crystal; case; theory; remark; log10 of the uptake rate on Mo(110) over that on Si3N4 (250 °C); log10 of the uptake rate on Mo(110) over that on Si3N4 (400 °C); log10 of the uptake rate on Mo(110) over that on Si3N4 (550 °C)
bare Mo(110) vs. amorphous Si3N4 (4.3 nm⁻² NH2, 4.3 nm⁻² NH); "initial uptake of MoCl5 after the inhibitor pinacolborane (100 Pa; a layer with a one-molecule gap in each cell wherever it stays), P_prec = 10 Pa"; transition-state theory on rev-vdW-DF2//r²SCAN+rVV10 (no better than guessing on published processes); "this method missed its lab check on sticking probabilities; first steps on ideal surfaces, not a film's selectivity; one patch of a glass that a learned potential made; the slab has a lower form; this approach missed its lab check on selectivity; uptake on Mo(110) is rough; uptake on Si3N4 may be too high"; 0.0; 0.8; 1.7